Ge on Ti's site in anatase TiO2 (I41/amd) (in its lowest form at each charge) was studied in r2SCAN (remark: not checked against measurements), where its lowest principal value of the elastic dipole (positive if it expands the crystal) (charge 0) equals -3.8 eV, its middle principal value of the elastic dipole (positive if it expands the crystal) (charge 0) equals -3.8 eV and its highest principal value of the elastic dipole (positive if it expands the crystal) (charge 0) equals -2.5 eV.
Within DD-PBE0 on HSE06 geometries, interstitial Ru in diamond cubic Si (Fd-3m) (charge 0, spin 1, about Td symmetry, nucleus: Si with 4 Si at 2.36 Å, 6.08 Å from the atom with the most spin, mean of 24 alike) (remark: the isotropic part lacks core polarization) is found to have an isotropic ²⁹Si hyperfine coupling a of -1.11 MHz and an axial ²⁹Si hyperfine coupling b (A∥ = a + 2b) of -0.35 MHz.
Within optB88-vdW//r²SCAN+rVV10, the reaction MoF6 → MoF5* + F* on Cu2O(100) with a bridging OH density of 5.6 nm⁻², as a model of the native oxide on Cu (1.43 nm² surface unit cell) (remark: r2SCAN+rVV10 missed its lab check on barriers; a spin crossing wasn't calculated; a structure isn't fully relaxed; an electron probably moves on adsorption; the adsorbed molecule is an ion) is found to have an activation barrier (from the adsorbed state) of 0.89 eV.
Within PBEsol, wurtzite GaN doped with Ge (12.5% of cation sites), charge-compensated by cation vacancies (4.17% of cation sites) (relaxed lattice parameters and positions (zero stress), one Ga40Ge6N48 SQS, no configurational averaging) (remark: the same calculation in r2SCAN+rVV10 missed its lab check) is found to have an optical permittivity perpendicular to c of 5.90 and an optical permittivity along c of 6.07.
Within ωB97X-D3(BJ), the gas-phase insertion Si(CH3)3(N(CH3)2) + SiH2 → CH3N(CH3)Si(CH3)2SiH2CH3 is found to have a reaction entropy at 298 K and 1 bar of -151.8 J/(mol K) and a zero-point contribution to the reaction enthalpy of 15.7 kJ/mol.
An inhibitor layer of (dimethylamino)trimethylsilane (bound by SiMe3(NMe2) → SiC3H9* + C2H6N*) on clean (001) surface of C54-TiSi2 (1.57 nm² surface unit cell) was studied in optB88-vdW//r²SCAN+rVV10 (remark: r2SCAN+rVV10 missed its lab check on layers' densities and losses; its electronic state is in doubt; the slab has a lower form), where its saturation coverage (until sites run out or further molecules gain over 0.5 eV less than the first) equals 1.3 molecules per nm².
Within HSE06 ΔSCF, an O atom (bonded to 1 Hf at 2.00 Å and 3 La at 2.51 to 2.63 Å; 1.3 Å into the amorphous La2O3 from the interface) in a stack of bilayer of a-La2O3 on top of a-HfO2 (remark: atoms' shifts narrowly missed their lab check; one small model of the interface) is found to have a core-level O 1s binding-energy shift (relative to the mean line inside the amorphous La2O3) of 0.69 eV.
a lone Ca atom on free-standing graphene with a divacancy edge-decorated by one H per rim atom (4 rim atoms) was studied in RPBE on r²SCAN+rVV10 geometries (remark: the same calculation in r2SCAN+rVV10 missed its lab check), where its binding energy (at its deepest site, against the free atom, positive if bound) equals 0.76 eV, its energy relative to the free atom (at the transition state for passing through) equals 1.10 eV, its energy relative to an adatom on the pristine sheet (at its deepest site) equals -0.40 eV and its energy relative to an adatom on the pristine sheet (at the transition state for passing through) equals 1.45 eV.
the gas-phase reaction MoO2Br2 + SiF(OSiH3)3 → MoO2BrF + SiBr(OSiH3)3 (second reactant: a molecular model of a fluoride; surface modeled: silica) was studied in ωB97X-D3(BJ), where its Mo-F distance (new bond in the first product) equals 1.84 Å, its Mo-F Mayer bond order (new bond in the first product) equals 0.82, its Hirshfeld charge on the Mo in the first product equals 0.96 e, its Si-Br distance (new bond in the second product) equals 2.22 Å, its Si-Br Mayer bond order (new bond in the second product) equals 1.08 and its Hirshfeld charge on the Si at the reaction site in the second product equals 0.55 e.
The recoil ejection of C from the surface of clean (100) surface of TaC (single trajectory, topmost C bonded to 5 Ta atoms of the slab and given 9.255 eV of kinetic energy along the outward normal, 0.79 nm² supercell, T = 0 K) was studied in r²SCAN molecular dynamics, where its greatest force pulling the C back equals 4.25 eV/Å, its rise of the C at the greatest force equals 1.43 Å, its angle of its flight from the normal (as the C comes clear) equals 0 degrees, its kinetic energy of its lateral motion (as the C comes clear) equals 0.00 eV, its kinetic energy of the slab (as the C comes clear) equals 0.63 eV and its largest displacement in the slab (as the C comes clear) equals 0.12 Å.
Within DD-RSH-CAM, tantalum in an interstitial position (Ta_{i}) in paratellurite (O2Te) (remark: this charge state isn't settled) is found to have a distance from the Ta atom to its nearest neighbour, O (charge +5) of 1.86 Å, a distance from the Ta atom to its nearest neighbour, O (charge +3) of 1.79 Å and a distance from the Ta atom to its nearest neighbour, O (charge +1) of 1.83 Å.
the reaction [Ti(C2H4NO2)(OH)3(H2O)](aq) ⇌ [TiO(C2H4NO2)(OH)2(H2O)]⁻(aq) + H⁺(aq) (ligand, in any protonation state: glycinate) was studied in DLPNO-CCSD(T)/CBS//B3LYP-D4 plus ωB97M-V/SMD solvation with no outer waters and a literature proton hydration energy (remark: the same calculation in ωB97M-V/SMD missed its lab check; the method's mean absolute error on like measurements is 4.4 log units), where its pKa at 25 °C equals 3.8.
Within LAK on r²SCAN geometries, Si (Fd-3m) with Al on 3.12% of the Si sites (1.5×10²¹ cm⁻³) (periodic array of neutral dopants, at the undoped r2SCAN lattice, no spin-orbit coupling) (remark: not checked against measurements) is found to have a Fermi level below the valence band edge of 0.344 eV and a Fermi level below the conduction band edge of 1.374 eV.
Within HSE06 on r²SCAN geometries, an In atom (with a share of the trapped electrons; neighbours O at 2.08, 2.17, 2.19 and 2.20 Å; nearest metal In at 2.92 Å; 2.45 Å from the defect) at an O vacancy holding one H (charge -1; as H on metal; the missing O was bonded to 4 In; nearest metals In at 2.2 Å, In at 2.4 Å, In at 2.5 Å, In at 2.6 Å and In at 2.6 Å) in non-crystalline In–Ga–Zn oxide with [In]:[Ga]:[Zn] = 10:1:1 (remark: such values missed their lab check, which had only other elements; a learned potential made the glass; it may ionize in a larger cell; metals trap two of the electrons, and in HSE06 such forms are almost never as stable as charge +1) is found to have a quadrupole coupling C_Q of ¹¹⁵In of 209 MHz and a field-gradient asymmetry η of 0.45.
Within PBE0-D3(BJ), gaseous GeMe3(SH) is found to have a dipole moment of 2.18 D, a HOMO energy of -6.87 eV, a calculated HOMO-LUMO gap of 6.48 eV, a zero-point energy of 313.2 kJ/mol, a standard entropy at 298 K of 404 J/(mol K) and a harmonic wavenumber of the strongest infrared band of 847 cm-1.
The reaction O-[C3H9Si]* + Hf(NEtMe)4 → O-Hf(NEtMe)3* + [C3H9Si]NEtMe (Hf(NEtMe)4 = tetrakis(ethylmethylamido)hafnium) at a full inhibitor layer of (dimethylamino)trimethylsilane (bound by SiMe3(NMe2) + H* → SiC3H9* + C2H7N; 2.5 per nm²), less one molecule per cell, on a-HfO2 (6.7 OH/nm²) (10 Pa gas pressure, 1.19 nm² cell) was studied in transition-state theory on ωB97M-V//r²SCAN+rVV10 (remark: not checked against measurements; crowded by its periodic images; one patch of a glass that a learned potential made; other bonds change too; with estimated vibrations), where its log10 of the net rate per site in s⁻¹, ignoring competing reactions (150 °C) equals -8.6, its log10 of the net rate per site in s⁻¹, ignoring competing reactions (250 °C) equals -8.6 and its log10 of the net rate per site in s⁻¹, ignoring competing reactions (350 °C) equals -8.6.
The etch step (*N)2SiF2 + MeOH(g) → (*N)SiF2(OCH3) + *NH (MeOH breaking the Si-N back bond; once the site has reacted with 1 HF; the site also has a dative bond to *NH2) on β-Si3N4(0001) slab capped with 6.0 NH2/nm² and 6.0 NH/nm² (1.50 nm² supercell) was studied in RPBE//r²SCAN+rVV10 (remark: r2SCAN+rVV10 missed its lab check on barriers; other bonds change too), where its reverse barrier equals 2.96 eV.
Within r²SCAN+rVV10 with HSE06 band edges, bismuth at the arsenic position (Bi_{As}) in ZB AsIn (growth conditions chosen to minimise the dopant's formation energy, chemical potentials of 0 eV (Bi) and -0.64 eV (As) referenced to the elements) (remark: not checked against measurements) is found to have a formation energy with Fermi level at valence band top (charge 0) of 0.33 eV and a formation energy with Fermi level in mid gap of 0.33 eV.
Within r²SCAN with half a core hole, an O atom (neighbours Ga at 2.05 Å (which has 5 O), In at 2.11 Å (5 O), In at 2.24 Å (6 O), In at 2.29 Å (6 O)) in non-crystalline In–Ga–Zn oxide with [In]:[Ga]:[Zn] = 4:1:1 (pristine structure from quench run 1, 1 eV line broadening, absolute energy scale set by the measured peak of ZnO) (remark: such values missed their lab check; a learned potential made the glass) is found to have an onset of the O K-edge absorption (where the cross-section reaches 0.25 Mb) of 531.60 eV, a centroid of the O K-edge absorption (over 528 to 548 eV) of 538.42 eV, a peak energy of the O K-edge absorption (1st of 3 peaks) of 533.2 eV, a peak energy of the O K-edge absorption (2nd of 3 peaks) of 534.4 eV and a peak energy of the O K-edge absorption (3rd of 3 peaks) of 538.8 eV.
Within r²SCAN+rVV10, tetrakis(tert-butoxo)hafnium adsorbed on a full inhibitor layer of bis(dimethylamino)dimethylsilane (bound by SiMe2(NMe2)2 + H* → SiC4H12N* + C2H7N; 2.1 per nm²) on a-SiO2 (4.1 OH/nm²) (1.45 nm² surface unit cell) (remark: not checked against measurements; crowded by its periodic images; one patch of a glass that a learned potential made; the slab has a lower form) is found to have a molecular adsorption energy (negative if bound) of -0.95 eV.
MoO2Cl2 adsorbed on a full inhibitor layer of benzotriazole (bound by benzotriazole → C6H5N3*; 2.0 per nm²), less one molecule per cell, on bare Mo(110) slab (1.54 nm² surface unit cell) was studied in r²SCAN+rVV10 (remark: not checked against measurements), where its molecular adsorption energy (negative if bound) equals -4.98 eV.
the gas-phase ion-pair formation e⁻ + GaH2Ph → GaHPh⁺ + H⁻ + e⁻ was studied in CCSD(T)//ωB97X-D3(BJ) (remark: not checked against measurements), where its thermochemical threshold energy at 0 K equals 9.06 eV.
An O atom (bonded to C and Si, and to Al of the surface) of intact adsorbed SiMe3(OMe) on clean (110) surface of NiAl (adsorbed at a surface density of 1.08 × 10¹⁴ per cm²) was studied in r²SCAN ΔSCF on r²SCAN+rVV10 geometries (remark: not checked against measurements; the hole is probably overscreened in this small cell), where its core-level O 1s binding-energy shift (relative to O bonded to C and Si in gaseous SiMe3(OMe), after adding the adsorbate-free surface's work function) equals 0.38 eV and its final-state (screening) part of the O 1s shift (relative to O bonded to C and Si in gaseous SiMe3(OMe), after adding the adsorbate-free surface's work function) equals -2.35 eV.
Within LAK on r²SCAN geometries, a Ga atom (bonded to 5 O at 1.89 to 2.00 Å) in amorphous In-Ga-Zn oxide (In:Ga:Zn = 2:2:1) (defect-free, quenched sample 2) (remark: such values missed their lab check; a learned potential made the glass) is found to have a quadrupole coupling C_Q of ⁷¹Ga of 8.3 MHz.
Within LAK + Boltzmann transport with a constant mean free path, S phase (Al2CuMg) (r2SCAN-relaxed structure, a < c < b) (remark: the same calculation in r2SCAN missed its lab check) is found to have an apparent carrier density from the size of the mean Hall coefficient at 295 K of 2.04 ×10²² cm⁻³ and a Hall mobility at 295 K per nm of mean free path of 2.51 cm²/(V s).
the Ge–Cl bond-breaking reaction in the aqueous acid hydrolysis of Ge(OH)3-Cl by H3O⁺ (associative pathway, 3 additional explicit waters, etchant concentration 1 mol/L) was studied in ωB97M-V/SMD//B3LYP-D4 (remark: this method missed its lab check; probably too high, as the hydronium must stay beside the bond), where its electronic energy of the product complex relative to the separated reactants equals -23.9 kJ/mol.
the gas-phase dissociation B(OiPr)3⁺ (rearranged) → B(OiPr)2⁺ + OiPr was studied in ωB97M-V//ωB97X-D3(BJ) (remark: not checked against measurements), where its dissociation energy at 0 K equals 2.47 eV.
Within r²SCAN+rVV10 on rescaled rev-vdW-DF2 geometries, one platinum atom incorporated on the silicon sublattice in the outermost plane of the silicon-terminated (011) face of IrSi (indexed with b < a < c) (remark: the same calculation in rev-vdW-DF2 missed its lab check on pure metals; reference state: a whole plane shifted sideways, so it may depend on the slab's size) is found to have a segregation energy (from the like site 4.5 Å deep, negative if this site is favored) of -1.07 eV.
The carbon–chlorine complex (C_{O}–Cl_{O}) in β-Ga2O3 (No. 12) (-1 charge state, on two oxygen sites, the first with 4 gallium neighbors at 1.87–2.07 Å, the second with 3 at 1.84–1.94 Å) was studied in r2SCAN, where its Bader charge of O (mean over 2 atoms 3.8 Å from the defect's centre) equals -1.30 e, its Bader charge of O (mean over 2 atoms 3.9 Å from the defect's centre) equals -1.31 e and its Bader charge of O (one atom 4.4 Å from the defect's centre) equals -1.30 e.
gaseous AuF (name: gold monofluoride) was studied in ωB97M-V//ωB97X-D3(BJ) (remark: not checked against measurements; includes a large, rough spin-orbit shift), where its vertical ionization energy equals 10.84 eV and its adiabatic ionization energy equals 10.77 eV.
gaseous PH2(NHMe) (name: (methylamino)phosphine) was studied in ωB97X-D3(BJ), where its shortest P-H distance (center to ligand) equals 1.418 Å, its longest P-H distance (center to ligand) equals 1.429 Å, its P-N distance equals 1.696 Å, its H-P-H angle equals 93 degrees, its smallest H-P-N angle equals 99 degrees and its largest H-P-N angle equals 102 degrees.
Within r²SCAN-D4//ωB97X-D3(BJ), the gas-phase dissociative ionization e⁻ + NiCl2(NHMe2) → NiCl2 + HNMe2⁺ + 2 e⁻ (remark: not checked against measurements) is found to have a thermochemical threshold energy at 0 K of 9.37 eV.